Calculated properties

[DFT (r2SCAN)] 9R-BaRuO3 in R-3m, Cd substituting for Ru (site 2 of 2), 1 in 6: substitution energy = 1.25 eV
[hybrid DFT (HSE06)] φ-AgIn2 in I4/mcm, Ir substituting for In, 1 in 16: substitution energy = 0.55 eV
[MS-PBEl] 1T-TiS₂, Bi-for-S substitution, 1 out of 18 (remark: doubtful: it includes the strain energy of another functional's geometry): substitution energy = 2.13 eV
[vdW-DF] delafossite ScCuO₂ in R3̄m, Fe-for-Cu substitution, 1 out of 7 (remark: doubtful: it includes the strain energy of another functional's geometry): substitution energy = 0.63 eV
[hybrid DFT (HSE06)] PdF₄ in I4₁md, Ag-for-Pd substitution, 1 out of 8: substitution energy = 3.16 eV
[DFT (PBEsol)] Ba2AgAuSb2 in P-6m2, Sn substituting for Sb (next to 3 Ag), 1 in 8: substitution energy = 0.95 eV
[r²SCAN+D3(BJ)] InSiTe₃ in P3̄1m, B-for-Si substitution, 1 out of 6 (remark: doubtful): substitution energy = 1.05 eV
[MACE-MPA-0 (machine-learned potential)] CdZn5S5Se in Cm, P substituting for S (site 1 of 5), 1 in 15: substitution energy = 1.51 eV
[DFT (PBEsol)] Pd₂In₃ in P3̄m1, As-for-In substitution (6-fold site), 1 out of 18: substitution energy = 0.84 eV
[SevenNet-l3i5 (machine-learned potential)] CoPd₂Ni in P6̄m2, Fe-for-Ni substitution, 1 out of 9: substitution energy = -0.21 eV
[N12] HfTiMn₄ in F4̄3m, Zr-for-Ti substitution, 1 out of 4: substitution energy = 0.22 eV
[r²SCAN+D3(BJ)-ATM] MgZr₃N in Cmcm, Ta-for-Zr substitution (15-fold site), 1 out of 18: substitution energy = 0.89 eV
[MS-PBEl] chi-WCo₃, Nb-for-W substitution, 1 out of 6 (remark: doubtful: it includes the strain energy of another functional's geometry): substitution energy = -0.65 eV
[DFT (PBEsol)] Ba₂IrGaN in P4/mmm, Cs-for-Ba substitution, 1 out of 12: substitution energy = 1.78 eV
[r²SCAN+SOC] Sr₂Au₅Al₅ in Pmmm, Pd-for-Au substitution (next to 6 Al), 1 out of 10 (remark: doubtful: it includes the strain energy of another functional's geometry): substitution energy = -0.42 eV
[DFT (r2SCAN)] Cd2Zn2S3Te in P3m1, P substituting for Te (next to 1 Cd and 3 Zn), 1 in 6: substitution energy = 0.73 eV